Relaxed structures from a DFT study of B on Ga's site at the As core of the 90° Shockley partial in GaAs (F-43m)

They can include metastable forms and reference structures, such as a clean host or a free molecule. Learned potentials proposed many of the starting structures, and made any amorphous part.

The defect in the dipole's cell (As288BGa287, charge -2), relaxed in r2SCAN:
576
Lattice="19.6274 -19.6999 0.0151 21.968 19.6999 -0.0305 0 0 16.0337" pbc="T T T"
As 10.982 -10.285 0.013
As 17.959 -10.275 0.006
As 24.886 -10.226 0.002
Ga 20.281 -9.445 0.006
As 20.323 -6.986 0.01
As 27.215 -6.975 0.007
Ga 22.641 -6.153 0.008
Ga 29.519 -6.171 0.022
Ga 8.599 -6.122 0.011
Ga 15.703 -6.148 0.001
As 8.504 -3.662 0.013
As 15.832 -3.69 -0.002
As 22.76 -3.698 0.015
As 29.569 -3.727 0.021
Ga 3.806 -2.862 0.006
Ga 18.195 -2.874 0.006
Ga 25.077 -2.857 0.002
As 18.534 -0.429 0.007
As 25.395 -0.414 0.005
Ga 1.095 0.419 0.008
Ga 20.857 0.418 -0.005
As 28.14 2.819 0.003
As 21.145 2.868 0.004
As 14.361 3.001 -0.008
Ga 16.645 3.748 0.003
Ga 23.481 3.701 0.003
As 30.596 6.07 0.019
As 16.715 6.183 0.005
As 23.586 6.161 0.002
Ga 32.938 6.912 -0.015
Ga 19.009 6.991 -0.002
Ga 25.917 6.977 0.006
As 12.133 9.423 -0.016
As 19.026 9.438 -0.004
As 25.948 9.44 -0.004
Ga 14.43 10.214 0.02
Ga 21.321 10.27 -0.01
Ga 28.277 10.256 0.002
As 21.279 12.727 -0.02
As 28.248 12.723 -0.013
Ga 16.691 13.442 -0.019
Ga 23.581 13.549 -0.02
As 3.439 -0.411 0.071
Ga 7.906 0.4 0.054
Ga 30.549 3.565 0.057
As 14.404 12.648 0.052
Ga 31.88 -3.003 0.167
Ga 13.889 0.618 0.273
As 32.432 -0.615 0.63
Ga 11.644 0.61 1.304
As 34.839 -0.523 1.52
Ga 12.18 -6.057 1.94
As 12.242 -3.572 1.851
Ga 35.132 -2.971 1.942
As 28.742 -0.456 1.948
Ga 39.215 0.43 1.92
As 10.97 2.934 1.895
Ga 34.182 3.457 1.943
Ga 8.708 7.025 1.946
As 19.991 16.005 1.948
As 21.919 19.278 1.949
As 16.99 -16.814 2.002
Ga 19.289 -15.985 2.007
As 19.169 -13.534 2.007
As 26.05 -13.497 1.988
Ga 14.46 -12.775 2.001
Ga 21.474 -12.712 2.007
As 14.463 -10.285 2.001
As 21.442 -10.258 2.008
As 28.316 -10.243 1.991
Ga 30.627 -9.484 2.002
Ga 9.821 -9.406 2.018
Ga 16.796 -9.447 2.01
Ga 23.745 -9.425 2.009
As 30.625 -7.057 2.009
As 16.839 -6.975 2.019
As 23.776 -6.975 2.011
As 9.832 -6.908 2.01
Ga 19.177 -6.158 2.016
Ga 26.084 -6.158 2.007
As 5.024 -3.667 2.018
As 19.303 -3.698 2.026
As 26.174 -3.707 2.007
Ga 21.641 -2.861 2.016
Ga 28.484 -2.91 2.019
Ga 14.687 -2.812 1.982
As 21.93 -0.41 2.023
Ga 17.503 0.405 2.039
Ga 24.269 0.431 1.99
As 4.239 2.877 1.994
As 17.72 2.863 2.008
As 24.625 2.876 2.012
Ga 20.025 3.694 2.012
Ga 27.005 3.673 2.009
Ga 6.493 3.761 1.958
Ga 13.213 3.823 1.97
As 34.11 5.996 1.96
As 27.083 6.144 2.011
As 13.271 6.242 2.001
As 20.132 6.152 2.005
Ga 29.438 6.93 2.024
Ga 15.578 6.984 2.008
Ga 22.441 6.987 2.005
As 15.586 9.418 2.016
As 22.474 9.448 1.997
As 29.465 9.424 2.005
Ga 17.877 10.238 2.005
Ga 24.789 10.275 1.998
As 17.839 12.681 1.997
As 24.761 12.736 1.988
Ga 20.111 13.546 1.976
Ga 27.08 13.571 1.993
Ga 22.274 16.826 1.962
Ga 32.913 -6.262 2.1
Ga 7.345 -2.791 2.059
As 15.211 -0.401 2.064
Ga 4.644 0.426 2.058
As 31.704 2.741 2.105
As 32.883 -3.825 2.201
As 7.029 -0.336 2.199
Ga 31.02 0.363 2.383
As 11.755 -0.361 3.636
Ga 35.741 0.405 3.765
Ga 11.193 -2.751 3.912
As 38.11 -0.427 3.903
Ga 27.662 0.392 3.936
Ga 9.858 3.806 3.925
As 9.848 6.238 3.943
As 20.44 -16.822 4.009
Ga 22.731 -15.994 4.017
As 15.677 -13.545 4.006
As 22.619 -13.542 4.012
Ga 17.998 -12.72 4.009
Ga 24.91 -12.716 4.007
As 10.987 -10.291 4.009
As 17.974 -10.261 4.011
As 24.869 -10.27 4.01
Ga 27.166 -9.468 4.001
Ga 13.304 -9.402 3.996
Ga 20.293 -9.439 4.012
As 20.333 -6.982 4.015
As 27.165 -7.037 4.011
As 13.325 -6.908 3.98
Ga 29.476 -6.321 4.013
Ga 15.682 -6.116 4.022
Ga 22.648 -6.149 4.014
Ga 8.676 -6.006 4.021
As 29.462 -3.911 4.007
As 22.768 -3.695 4.016
As 36.242 -3.745 3.982
As 15.778 -3.648 4.035
As 8.7 -3.496 4.027
Ga 3.78 -2.874 4.007
Ga 18.162 -2.854 4.029
Ga 25.086 -2.868 4.01
As 3.428 -0.419 4.002
As 25.348 -0.416 4.004
Ga 1.102 0.42 3.966
As 28.151 2.826 4.033
As 35.428 2.842 3.972
As 14.285 2.87 3.96
As 21.152 2.872 4.019
As 7.573 3.002 3.988
Ga 16.585 3.677 4.005
Ga 23.486 3.708 4.014
Ga 37.753 3.696 3.962
As 16.686 6.131 4.009
As 23.596 6.171 4.01
Ga 32.95 6.901 3.977
Ga 12.139 7.024 4.004
Ga 18.987 6.958 4.009
Ga 25.929 6.993 4.009
As 19.017 9.41 4.004
As 12.133 9.45 4.01
As 25.97 9.464 4.001
Ga 14.445 10.198 4.026
Ga 21.31 10.258 3.998
Ga 28.304 10.3 4
As 21.271 12.717 3.982
As 28.307 12.786 3.992
Ga 16.691 13.502 3.995
Ga 23.572 13.538 3.987
As 23.452 15.993 3.97
Ga 18.861 16.822 3.964
As 18.509 -0.409 4.095
Ga 14.055 0.395 4.052
Ga 20.853 0.42 4.057
Ga 30.58 3.591 4.107
As 30.598 6.083 4.054
As 14.433 12.625 4.056
Ga 31.678 -3.041 4.207
Ga 8.067 0.612 4.287
As 31.151 -0.643 4.717
Ga 10.305 0.6 5.329
As 28.879 -0.609 5.803
As 34.809 -0.478 5.81
Ga 39.268 0.425 5.917
As 10.939 2.925 5.907
As 16.961 -16.822 6.003
Ga 19.27 -15.995 6.012
As 19.163 -13.539 6.017
As 26.044 -13.5 6.026
Ga 14.509 -12.708 6.01
Ga 21.471 -12.719 6.019
As 21.437 -10.263 6.019
As 28.312 -10.253 6.006
As 14.488 -10.238 6.001
Ga 30.615 -9.473 6.033
Ga 9.824 -9.409 6.016
Ga 16.819 -9.425 6.014
Ga 23.739 -9.435 6.014
As 16.86 -6.965 6.012
As 23.766 -6.986 6.02
As 30.609 -7.047 6.041
As 9.832 -6.912 6.021
Ga 19.196 -6.151 6.019
Ga 26.073 -6.189 6.02
Ga 12.177 -6.058 6.005
As 4.996 -3.697 6.007
As 19.326 -3.696 6.019
As 26.142 -3.744 6.025
As 12.228 -3.568 6.006
Ga 28.446 -3.014 6.001
Ga 21.667 -2.861 6.026
Ga 35.088 -2.938 5.976
Ga 7.304 -2.813 6.009
As 21.997 -0.414 6.039
Ga 4.458 0.414 6.045
Ga 24.325 0.435 6.035
As 4.232 2.879 6.011
As 17.697 2.863 6.02
As 24.627 2.885 6.023
Ga 13.231 3.717 5.973
Ga 20.016 3.687 6.019
Ga 26.99 3.692 6.015
Ga 34.238 3.677 6.013
Ga 6.496 3.759 6.019
As 20.125 6.148 6.017
As 34.159 6.142 5.995
As 13.256 6.167 5.994
As 27.082 6.159 6.017
Ga 8.71 7.009 5.966
Ga 15.56 6.952 6.012
Ga 22.437 6.981 6.012
Ga 29.428 6.969 6.033
As 15.583 9.389 6.022
As 22.469 9.441 6.005
As 29.459 9.448 6.012
Ga 17.871 10.228 6.002
Ga 24.785 10.262 6.005
As 17.843 12.675 5.988
As 24.75 12.722 5.994
Ga 20.121 13.532 5.99
Ga 27.066 13.548 5.99
As 20.014 15.987 5.972
Ga 22.291 16.828 5.978
As 21.987 19.288 5.955
Ga 32.91 -6.294 6.068
As 32.882 -3.867 6.124
Ga 14.642 -2.784 6.062
As 6.742 -0.401 6.088
Ga 17.323 0.417 6.09
As 31.914 2.814 6.117
As 14.928 -0.332 6.206
Ga 32.585 0.424 6.359
As 10.19 -0.388 7.64
Ga 35.937 0.373 7.807
Ga 10.812 -2.777 7.913
As 38.239 -0.436 7.94
Ga 9.871 3.775 7.927
As 20.427 -16.822 8.022
Ga 22.718 -15.994 8.025
As 15.681 -13.536 8.019
As 22.625 -13.535 8.024
Ga 18 -12.712 8.024
Ga 24.907 -12.671 8.018
As 10.987 -10.258 8.03
As 17.974 -10.25 8.024
As 24.884 -10.228 8.02
Ga 13.318 -9.419 8.011
Ga 20.295 -9.431 8.026
Ga 27.188 -9.422 8.01
As 20.336 -6.972 8.029
As 27.213 -6.976 8.026
As 13.359 -6.945 7.989
Ga 29.519 -6.181 8.044
Ga 8.599 -6.125 8.03
Ga 15.709 -6.14 8.02
Ga 22.656 -6.144 8.03
As 36.238 -3.789 7.97
As 8.501 -3.664 8.031
As 15.838 -3.684 8.017
As 22.784 -3.685 8.034
As 29.58 -3.729 8.041
Ga 3.807 -2.864 8.027
Ga 18.202 -2.868 8.029
Ga 25.113 -2.856 8.038
As 18.548 -0.424 8.031
As 25.533 -0.415 7.977
Ga 1.105 0.419 8.034
Ga 20.878 0.417 8.03
Ga 27.94 0.412 7.988
As 35.445 2.812 7.992
As 7.627 2.881 7.999
As 21.151 2.87 8.025
As 28.196 2.859 7.997
As 14.359 3.001 8.011
Ga 23.486 3.705 8.029
Ga 37.748 3.703 7.991
Ga 16.643 3.751 8.023
As 30.606 6.108 8.028
As 9.84 6.21 7.965
As 16.712 6.186 8.023
As 23.588 6.165 8.022
Ga 32.944 6.949 8.005
Ga 12.137 6.991 7.997
Ga 19.004 6.998 8.018
Ga 25.922 6.973 8.026
As 12.131 9.422 8.012
As 19.022 9.447 8.017
As 25.95 9.438 8.015
Ga 14.44 10.188 8.024
Ga 21.321 10.27 8.01
Ga 28.277 10.259 8.021
As 14.425 12.614 8.044
As 21.28 12.723 8.001
As 28.246 12.725 8.005
Ga 16.695 13.472 7.987
Ga 23.581 13.548 8
As 23.472 16.003 7.989
Ga 18.855 16.801 7.975
As 3.445 -0.413 8.091
Ga 7.896 0.398 8.075
Ga 30.599 3.621 8.078
Ga 31.904 -3.02 8.182
Ga 13.883 0.619 8.291
As 32.47 -0.626 8.59
Ga 11.639 0.61 9.321
As 34.765 -0.616 9.706
As 12.242 -3.571 9.869
As 10.969 2.934 9.914
As 16.972 -16.821 10.018
Ga 19.274 -15.987 10.028
As 19.17 -13.533 10.026
As 26.046 -13.499 10.008
Ga 14.468 -12.753 10.025
Ga 21.476 -12.71 10.027
As 14.47 -10.267 10.022
As 21.448 -10.254 10.027
As 28.307 -10.245 10.012
Ga 30.611 -9.479 10.028
Ga 9.825 -9.407 10.047
Ga 16.804 -9.435 10.031
Ga 23.751 -9.418 10.029
As 30.605 -7.052 10.044
As 16.848 -6.966 10.038
As 23.789 -6.967 10.032
As 9.833 -6.909 10.032
Ga 19.188 -6.15 10.036
Ga 12.181 -6.056 9.96
Ga 26.097 -6.144 10.032
As 5.019 -3.667 10.042
As 19.322 -3.69 10.044
As 26.209 -3.692 10.04
Ga 35.109 -3.036 9.992
Ga 21.667 -2.854 10.039
Ga 14.687 -2.811 9.999
As 22.009 -0.408 10.03
Ga 24.389 0.418 10.014
Ga 39.256 0.424 9.983
As 4.236 2.876 10.014
As 17.72 2.868 10.026
As 24.652 2.873 10.022
Ga 34.134 3.549 9.999
Ga 20.026 3.699 10.029
Ga 27.031 3.656 10.043
Ga 6.49 3.759 9.977
Ga 13.212 3.824 9.988
As 27.097 6.133 10.023
As 34.107 6.057 9.998
As 13.271 6.243 10.021
As 20.131 6.156 10.021
Ga 8.704 7.023 9.966
Ga 15.577 6.987 10.029
Ga 22.441 6.991 10.026
As 15.583 9.421 10.038
As 29.467 9.427 10.024
As 22.472 9.452 10.019
Ga 17.868 10.256 10.022
Ga 24.789 10.275 10.017
As 17.825 12.704 10.019
As 24.758 12.737 10.01
Ga 20.111 13.531 10.005
Ga 27.078 13.571 10.014
As 20 15.981 9.988
Ga 22.276 16.82 9.99
As 21.948 19.276 9.993
Ga 32.913 -6.337 10.078
Ga 28.528 -2.891 10.062
Ga 7.341 -2.793 10.08
As 15.21 -0.399 10.079
As 28.85 -0.444 10.066
Ga 4.63 0.424 10.089
Ga 17.502 0.409 10.055
As 31.704 2.77 10.107
Ga 29.447 6.936 10.051
As 32.889 -3.94 10.171
As 7.019 -0.338 10.223
Ga 31.145 0.356 10.382
As 11.754 -0.361 11.651
Ga 11.193 -2.752 11.929
As 38.05 -0.433 11.915
Ga 9.858 3.809 11.942
As 20.437 -16.822 12.029
Ga 22.729 -15.99 12.035
As 15.665 -13.563 12.024
As 22.623 -13.536 12.031
Ga 17.987 -12.729 12.027
Ga 24.915 -12.702 12.027
As 10.991 -10.295 12.045
As 17.972 -10.267 12.029
As 24.883 -10.252 12.03
Ga 13.305 -9.403 12.021
Ga 20.292 -9.44 12.031
Ga 27.179 -9.432 12.022
As 20.34 -6.982 12.033
As 27.198 -6.993 12.036
As 13.326 -6.909 11.999
Ga 29.499 -6.202 12.047
Ga 15.683 -6.115 12.039
Ga 22.657 -6.142 12.035
Ga 8.676 -6.008 12.041
As 22.791 -3.69 12.036
As 15.781 -3.647 12.05
As 8.7 -3.497 12.045
Ga 3.773 -2.872 12.035
Ga 18.166 -2.852 12.041
As 3.413 -0.418 12.042
As 25.449 -0.413 12.045
Ga 1.079 0.417 12.028
Ga 20.875 0.417 12.05
Ga 35.615 0.351 11.957
As 35.384 2.811 11.988
As 14.286 2.871 11.976
As 21.161 2.871 12.028
As 7.574 3.003 12.006
Ga 16.583 3.683 12.023
Ga 23.499 3.699 12.029
Ga 37.717 3.671 11.983
As 16.684 6.138 12.03
As 9.848 6.241 11.961
As 23.601 6.164 12.022
Ga 32.954 6.894 12.032
Ga 12.138 7.03 12.022
Ga 18.985 6.963 12.023
Ga 25.935 6.985 12.023
As 19.012 9.416 12.017
As 12.132 9.456 12.028
As 25.972 9.458 12.016
Ga 21.306 10.263 12.023
Ga 28.305 10.296 12.022
As 21.263 12.721 12.018
As 28.308 12.784 12.011
Ga 16.675 13.52 12.029
Ga 23.565 13.54 12.01
As 23.443 15.995 12.003
Ga 18.841 16.83 11.982
As 29.528 -3.775 12.081
As 36.218 -3.729 12.05
Ga 31.797 -2.965 12.149
Ga 25.117 -2.853 12.052
As 32.402 -0.649 12.145
As 18.523 -0.409 12.098
Ga 14.054 0.396 12.066
As 28.164 2.821 12.068
Ga 30.573 3.587 12.128
As 30.603 6.081 12.077
Ga 14.444 10.207 12.052
As 14.422 12.631 12.078
Ga 27.821 0.355 12.16
Ga 8.068 0.612 12.305
Ga 10.307 0.601 13.343
As 10.941 2.926 13.922
As 16.956 -16.828 14.013
Ga 19.265 -16 14.026
As 19.158 -13.544 14.034
As 26.049 -13.493 14.043
Ga 14.486 -12.743 14.033
Ga 21.467 -12.717 14.036
As 14.479 -10.264 14.021
As 21.44 -10.261 14.037
As 28.319 -10.24 14.022
Ga 9.823 -9.412 14.041
Ga 16.808 -9.441 14.031
Ga 23.744 -9.422 14.031
Ga 30.618 -9.446 14.043
As 16.854 -6.977 14.028
As 23.782 -6.971 14.04
As 9.831 -6.914 14.041
Ga 19.189 -6.158 14.034
Ga 12.176 -6.06 14.023
Ga 26.091 -6.145 14.04
As 4.998 -3.698 14.025
As 19.321 -3.702 14.031
As 12.23 -3.57 14.022
Ga 21.661 -2.865 14.035
Ga 7.304 -2.811 14.027
As 21.985 -0.418 14.041
Ga 24.313 0.423 14.03
Ga 39.142 0.408 13.966
As 4.236 2.883 14.026
As 17.699 2.862 14.032
As 24.63 2.877 14.038
Ga 13.232 3.717 13.989
Ga 20.019 3.684 14.028
Ga 26.996 3.694 14.044
Ga 6.499 3.765 14.034
As 20.127 6.146 14.027
As 34.157 6.051 14.04
As 13.258 6.167 14.009
As 27.08 6.16 14.036
Ga 8.713 7.02 13.981
Ga 15.558 6.962 14.034
Ga 22.44 6.977 14.025
As 22.47 9.438 14.021
As 29.461 9.44 14.032
Ga 17.871 10.226 14.02
Ga 24.786 10.259 14.019
As 17.836 12.669 14.008
As 24.75 12.719 14.009
Ga 27.066 13.547 14.008
Ga 20.102 13.556 14.021
As 19.978 16.02 14.013
Ga 22.265 16.837 14.006
As 21.905 19.291 14.005
As 30.62 -7.015 14.055
Ga 32.918 -6.241 14.095
As 32.896 -3.816 14.142
As 26.201 -3.702 14.056
Ga 14.642 -2.784 14.076
Ga 28.483 -2.792 14.06
Ga 35.099 -2.845 14.064
As 29.097 -0.452 14.064
As 6.745 -0.4 14.108
Ga 4.464 0.417 14.067
Ga 17.326 0.416 14.094
As 31.863 2.76 14.14
Ga 34.227 3.541 14.072
Ga 29.429 6.956 14.057
As 15.577 9.402 14.051
As 34.931 -0.364 14.227
As 14.93 -0.333 14.217
Ga 32.44 0.341 14.333
As 10.197 -0.387 15.653
Ga 10.815 -2.776 15.928
B 35.908 0.332 15.932
Ga 27.76 0.356 15.891
Ga 9.873 3.777 15.942
As 20.432 -16.821 16.033
Ga 22.721 -15.991 16.038
As 15.655 -13.592 16.035
As 22.626 -13.534 16.039
Ga 17.977 -12.743 16.04
Ga 24.908 -12.669 16.034
Ga 13.31 -9.434 16.026
Ga 27.19 -9.418 16.026
As 13.354 -6.956 16.005
As 36.224 -3.831 15.997
Ga 38.407 -2.83 16.02
As 37.951 -0.344 15.992
As 35.507 2.52 16.013
As 7.63 2.884 16.014
Ga 37.729 3.633 16.006
As 9.842 6.212 15.979
Ga 12.139 6.992 16.009
As 23.47 16.004 16
